[DFT (PBEsol)] Au2Sn in I4/mmm, (110) surface, 13.1 Å film: surface energy γ = 0.56 J m⁻²
[PET-OMAD-S (machine-learned potential)] (0 1 0)-oriented In₂S₃ surface in Fddd, orthorhombic, film thickness 5.4 Å: surface energy γ = 0.22 J m⁻²
[TM] (1 0 0)-oriented Pt₂MnSc surface in I4/mmm, tetragonal, film thickness 6.1 Å (remark: doubtful: it includes the strain energy of another functional's geometry): surface energy γ = 1.97 J m⁻²
[EAM (force field)] (1 0 0)-oriented Cu₃NiCo₃ surface in I4mm, tetragonal, film thickness 6.2 Å: surface energy γ = 2.00 J m⁻²
[DFT (PBEsol)] (101̄1)-oriented Ba₂N surface in R3̄m, rhombohedral, film thickness 10.1 Å: surface energy γ = 0.29 J m⁻²
[MACE-MPA-0 (machine-learned potential)] (1 1 0)-oriented AgSrO₂ surface in C2/m, monoclinic, film thickness 8.6 Å: surface energy γ = 0.89 J m⁻²
[PET-OMAD-S (machine-learned potential)] (112̄0)-oriented SnGe₄S₄Te surface in R3m, rhombohedral, film thickness 5.8 Å: surface energy γ = 0.46 J m⁻²
[SevenNet-0 (machine-learned potential)] (1 0 0)-oriented NiMnYGe₂ surface in I4̄m2, tetragonal, film thickness 4.0 Å: surface energy γ = 1.22 J m⁻²
[MEAM (force field)] (1 0 0)-oriented Pd₃Fe surface in I4/mmm, tetragonal, film thickness 3.8 Å: surface energy γ = 1.89 J m⁻²
[rMS-RPBEl] (1 1 0)-oriented C54-TiSi₂ surface, film thickness 4.1 Å (remark: doubtful: it includes the strain energy of another functional's geometry): surface energy γ = 1.96 J m⁻²
[PET-OMat-S+D3(BJ) (machine-learned potential)] (1 1 0)-oriented B2 CoSc surface, film thickness 6.5 Å: surface energy γ = 2.18 J m⁻²
[DFT (PBEsol)] (112̄0)-oriented NiBaO₃ surface in P6₃mc, hexagonal, film thickness 8.4 Å: surface energy γ = 0.93 J m⁻²
[PBEsol+D3] (0001)-oriented GaP surface in R3̄m, rhombohedral, film thickness 12.7 Å (remark: doubtful: it includes the strain energy of another functional's geometry): surface energy γ = 1.80 J m⁻² [experimental value: GaP (F-43m): surface energy 0.94 J/m² ((110) face, fracture energy, fracture experiments)]
[SevenNet-0 (machine-learned potential)] (1 1 0)-oriented Ti₃NbHfC₅ surface in I4mm, tetragonal, film thickness 6.6 Å: surface energy γ = 1.73 J m⁻²
[DFT (r2SCAN)] (1 0 0)-oriented Sn₂Zn₂GeO₈ surface in C2/m, monoclinic, film thickness 10.4 Å (remark: doubtful: it includes the strain energy of another functional's geometry): surface energy γ = 0.35 J m⁻²
[r²SCAN+SOC] SrAu2Ge2 in P4/nmm, (110) surface, 8.9 Å film (remark: doubtful: it includes the strain energy of another functional's geometry): surface energy γ = 0.82 J m⁻²
[hybrid DFT (HSE06)] Sc8FeCu2 in C2/m, (110) surface, 4.5 Å film (remark: doubtful: it includes the strain energy of another functional's geometry): surface energy γ = 1.37 J m⁻²
[SevenNet-0 (machine-learned potential)] (1 0 0)-oriented ZnNiPtTi surface in I4̄m2, tetragonal, film thickness 3.8 Å: surface energy γ = 1.32 J m⁻²
[r²SCAN+SOC] MgLaCuGa2 in I-4m2, (100) surface, 4.3 Å film (remark: doubtful: it includes the strain energy of another functional's geometry): surface energy γ = 1.09 J m⁻²
[PET-OMat-S (machine-learned potential)] IrIn2 in Fm-3m, (110) surface, 4.5 Å film: surface energy γ = 0.91 J m⁻²
[hybrid DFT (HSE06)] (112̄0)-oriented Al₂Ga₂P₃As surface in P3m1, trigonal, film thickness 7.8 Å: surface energy γ = 0.76 J m⁻²
[MACE-MPA-0 (machine-learned potential)] CoRuP2 in P21/m, (001) surface, 17.3 Å film: surface energy γ = 1.26 J m⁻²
[HSE03] Sc5PtAu4 in P4/mmm, (101) surface, 6.6 Å film (remark: doubtful: it includes the strain energy of another functional's geometry): surface energy γ = 1.46 J m⁻²
[r²SCAN+SOC] Pt3AuSb8 in R-3, (0001) surface, 3.8 Å film (remark: doubtful: it includes the strain energy of another functional's geometry): surface energy γ = 0.61 J m⁻²
[TM] (1 0 0)-oriented TaZr₂Si₂ surface in P4/mbm, tetragonal, film thickness 10.2 Å (remark: doubtful: it includes the strain energy of another functional's geometry): surface energy γ = 2.98 J m⁻²
[DFT-LDA] (1 1 0)-oriented NiSrSi surface in P2₁3, cubic, film thickness 8.8 Å (remark: doubtful: it includes the strain energy of another functional's geometry): surface energy γ = 1.34 J m⁻²
[DFT (r2SCAN)] (0 1 0)-oriented ZnBeTe₂ surface in Pmc2₁, orthorhombic, film thickness 14.3 Å: surface energy γ = 0.35 J m⁻²
[HSE03+SOC] MgPd2Sb in Fm-3m, (110) surface, 9.1 Å film (remark: doubtful: it includes the strain energy of another functional's geometry): surface energy γ = 0.75 J m⁻²
[MACE-MPA-0+D3(BJ) (machine-learned potential)] (0 1 0)-oriented ScCa₂SbO₆ surface in P2₁/c, monoclinic, film thickness 8.5 Å: surface energy γ = 1.68 J m⁻²
[DFT (r2SCAN)] (0 0 1)-oriented GdP₅ surface in P2₁/m, monoclinic, film thickness 15.5 Å (remark: doubtful: the cells may differ in a second way, such as a distortion that only some of them made, so their differences needn't come from the stated change): surface energy γ = 1.11 J m⁻²
[DFT (PBEsol)] (1 1 0)-oriented RhAgRb₂Cl₆ surface in Fm3̄m, cubic, film thickness 14.0 Å: surface energy γ = 0.27 J m⁻²
[DFT (PBEsol)] CeOs2Si2 in I4/mmm, (100) surface, 6.2 Å film: surface energy γ = 2.55 J m⁻²